First-principles data

θ-TaN(0001) with a full layer of NH in the next N sites and adsorbed NH3, molecular adsorption, coverage 1.12 nm⁻² by r²SCAN+rVV10 (remark: an idealized termination) -> Q_Bader(adsorbate), net 0.00 e, work function change upon adsorption 0.08 eV
adsorbed CHC(O)CC(C)O on Mo(321) by rev-vdW-DF2 -> adsorbate net charge from Bader charge analysis -3.17 e, Δφ on adsorption at 1.11 nm² per adsorbate 0.26 eV, highest-frequency harmonic mode of the adsorbate 2896 cm⁻¹
Mo(NH2)Cl2 adsorbed on the Mo/N-terminated (001) surface of β-Mo2N by rev-vdW-DF2 (remark: some starts fell apart, so it may be short-lived) -> adsorbate net charge from Bader charge analysis -0.90 e, Δφ on adsorption at 1.08 nm² per adsorbate 0.04 eV, highest-frequency harmonic mode of the adsorbate 3408 cm⁻¹
atomic O on acac-precovered Rh(111) (1.3 acac/nm²), 1.57 nm² cell, acac: acetylacetonate by rev-vdW-DF2 -> adsorbate net charge from Bader charge analysis -0.76 e, adsorption-induced work function change 0.06 eV, highest-frequency harmonic mode of the adsorbate 484 cm⁻¹